Task: estimate the PBEsol result for Ir substituting for Nb (6-fold site) in Nb3Si2 (space group P4/mbm) (1 in 18).
Answer: substitutional energy 1.18 eV

Task: estimate the r2SCAN result for a neutral Si-on-Sn antisite defect (Si_Sn) (site 4 of 5) in Sn₅Ge₄Si (space group #8) (relative to the pure elements, supercell of 30 atoms).
Answer: energy of formation 0.31 eV

Task: estimate the optB88-vdW result for a Pb atom occupying a Hf lattice site (Pb_Hf) (6-fold site) in Hf₃Si₂ (space group #127) (substituted fraction x = 1/18).
Answer: density of electronic states g(E) within roughly 0.4 eV on either side of the Fermi level 0.604 states/eV per atom

Q: What does PBEsol give for a neutral Pd vacancy defect (v_Pd) (site 1 of 3) in FePd₃ (space group #139) (32-atom supercell, Pd-rich conditions)?
A: The energy of formation is 1.71 eV.

Task: estimate the LDA result for a neutral Ge vacancy (site 5 of 6) in Sn2Ge6Se7Te (space group Pm) (32-atom cell, from the pure elements) (remark: doubtful: it includes the strain energy of another functional's geometry).
Answer: energy of formation 1.34 eV

Q: What does PBEsol give for Sc₅C (space group #12)?
A: The density of electronic states g(E) within roughly 0.4 eV on either side of the Fermi level is 1.302 states/eV per atom.

Q: What does HISS give for the (11-20) surface of ScCuSe2 (space group P3m1) (3.9 Å film)?
A: The theoretical minimum direct energy gap is 2.794 eV.

Q: What does HISS give for the (11-20) surface of BeZn2SeTe2 (space group P3m1) (6.1 Å film)?
A: The electron affinity (EA) is 3.52 eV.

Q: What does EAM (force field) give for the (11-20) Co₃Al surface (space group #187) (3.8 Å thick film)?
A: The specific surface energy is 1.93 J m-2.

Task: estimate the r2SCAN result for the (10-11) Ir₂Cu₃ surface (space group #166) (6.9 Å thick film).
Answer: WF 4.90 eV

Task: estimate the AM05 result for the (10-10) Ni₂AuCuSn₄ surface (space group #164) (3.5 Å thick film).
Answer: density of electronic states g(E) within roughly 0.2 eV on either side of the Fermi level 0.638 states/eV per atom

Q: What does HSE06 give for Pb₈SSe₆Te (space group #65)?
A: The theoretical largest eigenvalue gap in the neighborhood of the Fermi level is 0.754 eV and the theoretical HOMO-LUMO gap is 0.754 eV.

Q: What does PBEsol give for a Se atom occupying an As lattice site (Se_As) (site 2 of 2) in In₈P₅As₂Sb (space group #38) (16.7% Se doping)?
A: The theoretical HOMO-LUMO gap is 0.000 eV.

Task: estimate the PET-MAD-S 1.6 (machine-learned potential) result for Mg₂Cd₃Se₂Te₃ (space group #8).
Answer: lowest q = 0 optical phonon frequency ν_opt (minus sign if imaginary) 32.18 cm-1

Q: What does PBEsol give for the (100) Fe₈Ir surface (space group #139) (8.5 Å thick film)?
A: The net spin moment is 2.34 μ_B/atom.

Q: What does r2SCAN+rVV10 give for the (10-11) mu-phase Ta₆Ni₇ surface (12.3 Å thick film)?
A: The density of electronic states g(E) within roughly 0.2 eV on either side of the Fermi level is 0.971 states/eV per atom.

Q: What does vdW-DF-cx give for the (001) RhBiSe surface (space group #198) (9.4 Å thick film)?
A: The theoretical E_gap is 0.00 eV.

Q: What does LDA give for a neutral Ni-on-As antisite defect (Ni_As) in NiBiAsO₅ (space group #2) (relative to the pure elements, supercell of 32 atoms) (remark: doubtful: it includes the strain energy of another functional's geometry)?
A: The energy of formation is 2.92 eV.

Task: estimate the HISS+SOC result for an atomically thin sheet of HfZrS₂Te₂ (space group #10) (1 ML) (remark: doubtful: the gap is so narrow that the bands may be crossed or inverted).
Answer: theoretical minimum direct energy gap 0.225 eV

Task: estimate the HISS result for Zr₃Pd₃NiAs₄ (space group #6).
Answer: density of electronic states g(E) within roughly 0.4 eV on either side of the Fermi level 0.144 states/eV per atom

Task: estimate the r2SCAN result for an As atom occupying a Sb lattice site (As_Sb) (8-fold site) in La₃TiSb₅ (space group #193) (substituted fraction x = 1/20).
Answer: density of electronic states g(E) within roughly 0.4 eV on either side of the Fermi level 0.317 states/eV per atom

Task: estimate the OFR2 result for a neutral Pt vacancy in PtAgF6 (space group P-31c) (48-atom cell, from the pure elements) (remark: doubtful: it includes the strain energy of another functional's geometry).
Answer: energy of formation 6.49 eV

Q: What does MACE-MPA-0 (machine-learned potential) give for the (100) surface of Ca6AgGa5 (space group Cmmm) (7.7 Å film) (remark: doubtful: the cells may differ in a second way, such as a distortion that only some of them made, so their differences needn't come from the stated change)?
A: The specific surface energy is 0.62 J m-2.

Q: What does PBEsol give for KNa₅As₂ (space group #71)?
A: The average volume per atom is 30.5 Å³ per atom.

Task: estimate the PBEsol result for a neutral Pd vacancy (7-fold site) in Ca3Pd7Ag2 (space group C2/m) (36-atom cell, from the pure elements) (remark: doubtful: it relaxed to a cell whose proportions differ from the given one's by over 8%).
Answer: energy of formation 1.53 eV

Q: What does r2SCAN give for a neutral Mn vacancy defect (v_Mn) in MnTiF₆ (space group #225) (32-site supercell)?
A: The net μ_spin per cell is 13 μB and the maximum site-projected spin moment is 3.822 μB.

Q: What does PET-MAD-S 1.6 (machine-learned potential) give for α-Mg₂C₃?
A: The GH is 49.46 GPa, the Young's modulus E in the Hill approximation is 126.4 GPa, the Poisson's ratio (Voigt–Reuss–Hill average) is 0.278, the polycrystalline longitudinal sound velocity is 8.491 km/s, the S-wave velocity of the polycrystalline material is 4.712 km/s and the Debye temperature ΘD from the average sound velocity is 671.2 K.

Task: estimate the PBEsol result for a neutral O interstitial in In2BNP2 (space group P3m1) (24-atom cell).
Answer: largest atomic shift in the host crystal 0.794 Å

Task: estimate the PBEsol result for a neutral native C interstitial (Cᵢ) in Nb₅WC₃ (space group #156) (36-site supercell).
Answer: density of electronic states g(E) within roughly 0.4 eV on either side of the Fermi level 0.372 states/eV per atom

Q: What does HSE06 give for a Se atom occupying a S lattice site (Se_S) in MnNi₃S₄ (space group #215) (substituted fraction x = 1/16)?
A: The substitutional energy is 0.25 eV.

Task: estimate the optB88-vdW result for the (100) Na₅H₄F surface (space group #12) (9.7 Å thick film).
Answer: VBM depth below vacuum 3.82 eV

Q: What does AM05 give for ScU₃Co₆Ge₂ (space group #156)?
A: The net spin moment is 0.09 μ_B/atom.